Calculated properties

praseodymium-doped HfO₂, monoclinic P21/c polymorph, 18.8% cation-site substitution, 4.69% of O sites vacant as compensation (stress-free, one quasi-random Hf26Pr6O61 cell) was studied in r²SCAN+rVV10, where its mean static permittivity (at fixed strain) equals 18.6, its lowest principal static permittivity (at fixed strain) equals 16.4, its middle principal static permittivity (at fixed strain) equals 18.7 and its highest principal static permittivity (at fixed strain) equals 20.7.